Calculated properties

Within r2SCAN+rVV10, the (100) surface of PbHf2O6 in P42/mnm is found to have a surface formation energy of 1.50 J/m^2.
a (11-1)-oriented HfO4Th surface in P2/c, no. 13 was studied in r2SCAN+rVV10, where its surface formation energy equals 1.23 J/m^2.
a (201)-oriented Cl4Cs2F2Th surface in C2/m, no. 12 was studied in r2SCAN+rVV10, where its surface formation energy equals 0.24 J/m^2.
Within DFT (r2SCAN), a (3-2-12)-oriented Bi3K4O12Sb surface in R3, no. 146 (remark: may be polar) is found to have a surface formation energy of 0.77 J/m^2.
a (110)-oriented S5Te4 surface in C2, no. 5 was studied in r2SCAN+rVV10, where its surface formation energy equals 0.20 J/m^2.
a (111)-oriented BaSb2Te4 surface in Pnma, no. 62 was studied in r2SCAN+rVV10, where its surface formation energy equals 0.42 J/m^2.
a (21-30)-oriented AgAsBa2Li2Te2 surface in P6_3mc, no. 186 was studied in r2SCAN+rVV10, where its surface formation energy equals 0.63 J/m^2.
a (10-11)-oriented IrNiSb surface in P6_3/mmc, no. 194 (non-spin-polarized) was studied in DFT (r2SCAN) (remark: perhaps lowered by a distortion), where its surface formation energy equals 0.55 J/m^2.
a (021)-oriented Ag2BaSSe3Si surface in Cm, no. 8 was studied in r2SCAN+rVV10, where its surface formation energy equals 0.46 J/m^2.
Within DFT (r2SCAN), the (101) surface of CuAlTe2 in I-42d is found to have a surface formation energy of 0.43 J/m^2.
Within DFT (r2SCAN), a (211)-oriented In2P4SnZn surface in I-42m, no. 121 is found to have a surface formation energy of 0.83 J/m^2.
Within DFT (r2SCAN), a (111)-oriented AlCu11GdNb3O16 surface in P1, no. 1 is found to have a surface formation energy of 0.53 J/m^2.
Within r2SCAN+rVV10, a (011)-oriented Cl4GeRb2 surface in Pnma, no. 62 is found to have a surface formation energy of 0.26 J/m^2.
Within r2SCAN+rVV10, a (001)-oriented Ag2SbTh5 surface in I4/mcm, no. 140 is found to have a surface formation energy of 1.34 J/m^2.
a (102)-oriented Ga5HfIr surface in P4/mmm, no. 123 was studied in DFT (r2SCAN), where its surface formation energy equals 1.05 J/m^2.
a (0001)-oriented BiInO6Te surface in P312, no. 149 was studied in r2SCAN+rVV10, where its surface formation energy equals 0.83 J/m^2.